DFT results

Crystal, Space group, Theory, Result
Nb5Pt3, Cmmm, r2SCAN, "resistivity × MFP, worst axis 16.7 ×10⁻¹⁶ Ω m²"
CaPdGa2Al, Imm2, r2SCAN, electronic density of states at the Fermi level N(EF) 0.37 per eV per atom
Sc2Ag2In, P4/mbm, r2SCAN, plasma energy 3.73 eV; root mean square (RMS) electron velocity on the Fermi surface 4.14 ×10⁵ m/s; λ × ρ0 15.8 ×10⁻¹⁶ Ω m²; lowest Drude plasma frequency 2.60 eV; maximum plasma frequency 5.32 eV; product of bulk resistivity and mean free path (ρ0λ) along the optimal axis 8.21 ×10⁻¹⁶ Ω m²
Cr8P5, Amm2, r2SCAN, average Bader charge of Cr 0.84 e; average Bader charge of P -1.34 e
La(SeO3)F, P21/m, HSE06, calculated energy gap 5.69 eV
Zr4RuCu, Cmmm, r2SCAN, calculated energy gap 0.00 eV
Y2Pt4GaAl, P-3m1, r2SCAN, formation energy from the elements -1.20 eV atom⁻¹
Ba4In3Sn, Pmm2, r2SCAN, plasma energy 1.51 eV; root mean square (RMS) electron velocity on the Fermi surface 2.52 ×10⁵ m/s; λ × ρ0 60.5 ×10⁻¹⁶ Ω m²; lowest Drude plasma frequency 0.67 eV; maximum plasma frequency 1.81 eV; product of bulk resistivity and mean free path (ρ0λ) along the optimal axis 41.0 ×10⁻¹⁶ Ω m²